According to HSE06, the (0 1 0) surface of NO$_3$Sc$_3$ (#11) (7.8 Å thick film) has a calculated direct gap E$_g$,dir of 2.816 eV. At the PBEsol+DMFT level, a F-on-O substitution (F$_{\mathrm{O}}$) (5-fold site) in Cu$_2$MgO$_3$ (#59) (16.7% F-doped) shows a largest long-lived d-shell local moment in the paramagnetic state of 0.850 Bohr magnetons and a maximum equal-time d-shell moment of 0.938 Bohr magnetons. According to PBEsol, a N-on-O substitution (N$_{\mathrm{O}}$) (next to 2 Mg) in Ac$_2$MgO$_4$ (#139) (1 out of 20) has a calculated energy separation between the highest filled and lowest empty states of 0.450 eV. According to HSE06, the (100) surface of RuZn3 (I4/mmm) (3.7 Å film) has a near-Fermi-level density of states (DOS, window half-width ≈ 0.2 eV) of 0.476 states/eV per atom. According to HSE06, Mg substituting for Au in AcAuAsH (P3m1) (1 in 8) (remark: doubtful: it includes the strain energy of another functional's geometry) has a substitution energy E$_{sub}$ of 0.07 eV. According to r2SCAN, the (110) surface of ScHf4Rh5 (P4/mmm) (4.6 Å film) has a near-Fermi-level density of states (DOS, window half-width ≈ 0.2 eV) of 0.657 states/eV per atom. At the PBEsol level, the (1 0 0) surface of S$_3$Sr (#41) (13.5 Å thick film) shows a γ$_{surf}$ of 0.32 J/m². At the HSE06 level, the (1 0 1) surface of Bi$_2$Fe (#140) (8.7 Å thick film) shows a net spin moment of 0.98 μ_B/atom. At the LDA+U level, a Cu-on-Si substitution (Cu$_{\mathrm{Si}}$) in Mg$_2$O$_4$Si (#227) (1 out of 8) shows a calculated largest E$_g$ near the Fermi energy of 4.482 eV and a calculated energy separation between the highest filled and lowest empty states of 0.356 eV. Experiment gives undoped Mg2O4Si (forsterite, olivine, Pnma) a band gap of 8.8 eV (approximate). At the PBEsol level, the (0 1 0) surface of S$_3$SnZr (#62) (7.4 Å thick film) shows an IP of 5.90 eV. According to r2SCAN, a thin (100)-oriented layer of Ta$_4$W (around 7 Å thick, {210} surface in the parent cubic setting, substitutional Mo on the outermost Ta sites) has an electron work function of 4.09 eV. At the MACE-MPA-0 (machine-learned potential) level, a neutral vacant Cr site (Va$_{\mathrm{Cr}}$) in Co$_2$CrGa (#123) (32-atom cell, chemical potentials of the pure elements) shows a formation energy E$_f$ of 1.93 eV. According to r2SCAN, Au$_2$CaGa$_2$La (#12) has a volume of 22.7 Å^3/atom. According to PET-MAD-S 1.6 (machine-learned potential), Ga substituting for Zn in Ti3WZn2 (P4/mmm) (1 in 8) has a substitution energy E$_{sub}$ of -0.61 eV. At the HSE06 level, a neutral vacant O site (Va$_{\mathrm{O}}$) (site 2 of 7) in Na$_2$O$_7$S$_2$ (#2) (44-atom cell, chemical potentials of the pure elements) shows a formation energy E$_f$ of 2.53 eV. According to LDA, the (0 1 0) surface of C$_5$OZr$_6$ (#12) (9.9 Å thick film) has a near-Fermi-level density of states (DOS, window half-width ≈ 0.2 eV) of 0.444 states/eV per atom. According to r2SCAN, neutral antisite Zn on the La sublattice (Zn$_{\mathrm{La}}$) (next to 4 Si and 3 Zn) in La$_2$SiZn (#11) (32-atom cell, chemical potentials of the pure elements) has a formation energy E$_f$ of 2.06 eV. According to PBEsol, BaMg$_2$O$_3$ (#71) has a heat of formation of -2.67 eV per atom. According to HSE06, Ag$_3$Mg$_3$Zn$_2$ (#71) has a calculated energy band gap of 0.00 eV. According to PET-OMAD-S+D3(BJ) (machine-learned potential), ordered Ba$_{0.5}$Sr$_{0.5}$HBr$_2$ (#6) has a polycrystalline shear wave velocity of 1.538 km s⁻¹ and an elastic-constant Debye temperature T$_D$ of 173.6 K. At the LDA level, the (10-10) surface of YNiSn (P-62m) (6.2 Å film) shows a near-Fermi-level density of states (DOS, window half-width ≈ 0.2 eV) of 0.848 states/eV per atom. At the r2SCAN level, WNbCo3Al3 (P4mm) (remark: doubtful: a missing or small moment may come from starting with too little spin, or none) shows a near-Fermi-level density of states (DOS, window half-width ≈ 0.4 eV) of 0.816 states/eV per atom. According to BEEF-vdW, BPt$_2$Yb (#180) has a near-Fermi-level density of states (DOS, window half-width ≈ 0.4 eV) of 0.370 states/eV per atom. According to r2SCAN, an Al-on-Si substitution (Al$_{\mathrm{Si}}$) (site 4 of 4) in C$_3$HfSi$_2$ (#156) (6.25% Al-doped) has a cell parameter a of 3.236 Å, a unit-cell edge length c of 16.18 Å, an average of the 4 shortest interatomic distances from the doping site of 2.030 Å and a ΔV/V (per-atom volumes) of 0.804 %.